DFT results

With SevenNet-l3i5 (machine-learned potential), we obtain for hexagonal Co3N (under biaxial strain of -0.8% in the (10-10) plane) an E_strain of 0.634 meV per atom and a mean in-plane stress (negative in compression) of -1.263 GPa.
Calculations on MnGaAl3 (Imma) (-0.75% biaxial strain in the (001) plane) with PET-OMat-S (machine-learned potential) yield an E_strain of 1.192 meV per atom and a mean in-plane stress (negative in compression) of -1.656 GPa.